DFT results

Calculations on a selenium substitutional on nitrogen (Se(N)) in ferroelectric NaNO2 (1 in 8) with DFT-PBEsol yield a net magnetic moment of the simulation cell (spin only) of 1 μ_B.
With DFT-r2SCAN, we obtain for O substituting for N (site 1 of 4) in Ge3Si3N8 (space group C2) (12.5% O) (remark: doubtful) a net magnetic moment of the simulation cell (spin only) of 0.984 μ_B.
With DFT-PBE, we obtain for a bismuth substitutional on germanium (Bi(Ge)) in alpha-quartz GeO2 (space group P3221) (16.7% Bi) a net magnetic moment of the simulation cell (spin only) of 1 μ_B and a highest spin moment of any atom of 0.188 μ_B.
Calculations on a selenium substitutional on fluorine (Se(F)) (site 3 of 3) in InBF4 (space group Pnma) (1 in 16) with optB86b-vdW (remark: doubtful) yield a net magnetic moment of the simulation cell (spin only) of 0.499 μ_B and a highest spin moment of any atom of 0.189 μ_B.
Calculations on a gallium substitutional on silicon (Ga(Si)) in trigonal kalsilite (AlKSiO4) (1 in 6) with DFT-PBEsol yield a net magnetic moment of the simulation cell (spin only) of 1 μ_B and a highest spin moment of any atom of 0.156 μ_B.
With DFT (LDA), we obtain for a cadmium substitutional on gallium (Cd(Ga)) in 2H β-GaSe (1 in 16) (remark: doubtful: the moment doesn't fit the electron count, so bands are partly filled on this k-mesh) a net magnetic moment of the simulation cell (spin only) of 0.524 μ_B and a highest spin moment of any atom of 0.030 μ_B.
With DFT (LDA), we obtain for an oxygen substitutional on sulfur (O(S)) in MnS (space group R-3m) (1 in 14) a net magnetic moment of the simulation cell (spin only) of 0.000 μ_B and a highest spin moment of any atom of 4.370 μ_B.
Calculations on S substituting for Cl in rock-salt CsCl (space group Fm-3m) (1 in 16) with DFT-PBEsol yield a net magnetic moment of the simulation cell (spin only) of 1 μ_B and a highest spin moment of any atom of 0.431 μ_B.
With mBJ, we obtain for a tin substitutional on aluminum (Sn(Al)) (site 2 of 2) in Al2GaN3 (space group P3m1) (1 in 8) (remark: doubtful) a net magnetic moment of the simulation cell (spin only) of 0.000 μ_B and a highest spin moment of any atom of 0.000 μ_B.
Calculations on a mercury substitutional on indium (Hg(In)) (site 2 of 3) in ordered In0.75Ga0.25Se0.75S0.25 (space group P3m1) (1 in 12) with PBE+D3(BJ) (remark: doubtful: the moment doesn't fit the electron count, so bands are partly filled on this k-mesh) yield a net magnetic moment of the simulation cell (spin only) of 0.544 μ_B and a highest spin moment of any atom of 0.020 μ_B.
With vdW-DF-cx, we obtain for a neutral O interstitial in rutile NiF2 (space group P42/mnm) (24-atom cell) a net magnetic moment of the simulation cell (spin only) of 0.000 μ_B and a highest spin moment of any atom of 1.607 μ_B.
With r²SCAN+D3(BJ), we obtain for a neutral antimony monovacancy (V(Sb)) in InSb (32-atom cell) (remark: doubtful: the moment doesn't fit the electron count, so bands are partly filled on this k-mesh) a net magnetic moment of the simulation cell (spin only) of 0.750 μ_B and a highest spin moment of any atom of 0.080 μ_B.
With DFT-PBE, we obtain for a neutral carbon monovacancy (V(C)) in magnesite (MgCO3) (space group R-3c) (40-atom cell) a net magnetic moment of the simulation cell (spin only) of 4 μ_B and a highest spin moment of any atom of 1.020 μ_B.
Calculations on a ruthenium substitutional on indium (Ru(In)) (site 3 of 4) in AlIn2P2Sb (space group P3m1) (1 in 12) with HSEsol (remark: doubtful) yield a net magnetic moment of the simulation cell (spin only) of 0.500 μ_B and a highest spin moment of any atom of 0.090 μ_B.
Calculations on a hafnium substitutional on tantalum (Hf(Ta)) in Ta2O5 (space group Pmmn) (25% Hf) with DFT-PBE (remark: doubtful: the moment doesn't fit the electron count, so bands are partly filled on this k-mesh) yield a net magnetic moment of the simulation cell (spin only) of 0.529 μ_B and a highest spin moment of any atom of 0.126 μ_B.
Calculations on a neutral P vacancy (next to 1 Cu and 3 Zn) in YCuZnP2 (space group P3m1) (30-atom cell) with DFT-PBEsol (remark: doubtful) yield a net magnetic moment of the simulation cell (spin only) of 0.488 μ_B and a highest spin moment of any atom of 0.034 μ_B.
Calculations on a neutral Cu interstitial in Sr2H3I (space group P-3m1) (24-atom cell) with DFT-PBE (remark: doubtful: the moment doesn't fit the electron count, so bands are partly filled on this k-mesh) yield a net magnetic moment of the simulation cell (spin only) of 0.579 μ_B and a highest spin moment of any atom of 0.047 μ_B.
With r²SCAN+D3(BJ), we obtain for a bismuth substitutional on tellurium (Bi(Te)) (site 1 of 2) in ordered In0.75Ga0.25Te0.5Se0.5 (space group P3m1) (1 in 8) (remark: doubtful: the moment doesn't fit the electron count, so bands are partly filled on this k-mesh) a net magnetic moment of the simulation cell (spin only) of 0.556 μ_B and a highest spin moment of any atom of 0.170 μ_B.
Calculations on a zinc substitutional on gallium (Zn(Ga)) (site 2 of 3) in ordered In0.25Ga0.75Se (space group P3m1) (1 in 12) with PBE+D3(BJ) (remark: doubtful) yield a net magnetic moment of the simulation cell (spin only) of 0.185 μ_B and a highest spin moment of any atom of 0.011 μ_B.
Calculations on a neutral indium monovacancy (V(In)) (site 1 of 3) in ordered In0.5Ga0.5N (space group P3m1) (36-atom cell) with PBE+D3(BJ) yield a net magnetic moment of the simulation cell (spin only) of 2.999 μ_B and a highest spin moment of any atom of 0.695 μ_B.
With DFT (LDA), we obtain for Sn substituting for Al (site 2 of 3) in Al3GaO6 (space group R3) (16.7% Sn) (remark: doubtful) a net magnetic moment of the simulation cell (spin only) of 0.440 μ_B and a highest spin moment of any atom of 0.298 μ_B.
With DFT-PBE, we obtain for a neutral scandium monovacancy (V(Sc)) (5-fold site) in Y2Sc4O9 (space group R3) (60-atom cell) a net magnetic moment of the simulation cell (spin only) of 1 μ_B and a highest spin moment of any atom of 0.468 μ_B.
With DFT-PBEsol, we obtain for a neutral magnesium monovacancy (V(Mg)) in parascandolaite (MgKF3) (40-atom cell) a net magnetic moment of the simulation cell (spin only) of 2 μ_B and a highest spin moment of any atom of 0.161 μ_B.
With DFT-PBEsol, we obtain for a neutral As vacancy (site 2 of 2) in Al4SbPAs2 (space group Pm) (32-atom cell) (remark: doubtful: the moment doesn't fit the electron count, so bands are partly filled on this k-mesh) a net magnetic moment of the simulation cell (spin only) of 0.702 μ_B and a highest spin moment of any atom of 0.056 μ_B.
With PBEsol0, we obtain for a neutral cadmium-on-tellurium antisite (Cd(Te)) in CdPbTe2 (space group R-3m) (28-atom cell) a net magnetic moment of the simulation cell (spin only) of 0.000 μ_B and a highest spin moment of any atom of 0.000 μ_B.
Calculations on a calcium substitutional on sodium (Ca(Na)) (site 2 of 2) in NaS (space group Cmcm) (under +1.5% of biaxial strain in the (11-20) plane, 25% Ca) with PBE+D3(BJ) yield a net magnetic moment of the simulation cell (spin only) of 0.986 μ_B and a highest spin moment of any atom of 0.441 μ_B.
With DFT-PBE, we obtain for Sb substituting for Sn (next to 6 S) in Sn4S7Se (space group R3m) (1 in 8) (remark: doubtful: the moment doesn't fit the electron count, so bands are partly filled on this k-mesh) a net magnetic moment of the simulation cell (spin only) of 0.553 μ_B and a highest spin moment of any atom of 0.073 μ_B.
With DFT-r2SCAN, we obtain for an yttrium substitutional on hafnium (Y(Hf)) in monoclinic HfO2 (space group P21/c) (1 in 8) a net magnetic moment of the simulation cell (spin only) of 1 μ_B and a highest spin moment of any atom of 0.161 μ_B.
Calculations on a zinc substitutional on aluminum (Zn(Al)) (4-fold site) in theta-Al2O3 (1 in 16) with DFT-PBEsol (remark: doubtful) yield a net magnetic moment of the simulation cell (spin only) of 0.000 μ_B and a highest spin moment of any atom of 0.000 μ_B.
With DFT (LDA), we obtain for a nitrogen substitutional on oxygen (N(O)) (3-fold site) in ScHO2 (space group Cmc21) (6.25% N) a net magnetic moment of the simulation cell (spin only) of 1 μ_B.
With HSEsol, we obtain for a silicon substitutional on boron (Si(B)) in a sheet of BAs (1 in 16) a net magnetic moment of the simulation cell (spin only) of 1 μ_B and a highest spin moment of any atom of 0.169 μ_B.
With DFT-PBEsol, we obtain for a neutral cadmium monovacancy (V(Cd)) in sphalerite-type CdSe (32-atom cell) (remark: doubtful: the moment doesn't fit the electron count, so bands are partly filled on this k-mesh) a net magnetic moment of the simulation cell (spin only) of 0.695 μ_B and a highest spin moment of any atom of 0.087 μ_B.